Simulation summary

With r²SCAN, we obtain for Y2MoNbSi2 [P-4m2] (remark: doubtful: two programs disagree under PBEsol) a magnetic moment of 0.21 μB/atom.